DFT results

[HSE06] Mn2PAs (100) surface [#31], 9.7 Å slab: density of states within about 0.2 eV of the Fermi level = 0.314 states/eV per atom, spin polarisation near the Fermi level = -15.53 %, largest spin moment on one atom = 3.602 μB